Computed values

Compound, Symmetry, Case, Functional, one-dimensional root-mean-square displacement of hydrogen at 298 K from r2SCAN [angstrom]
Cs2RbH3, P-3m1, element: H, "r²SCAN, harmonic", 0.232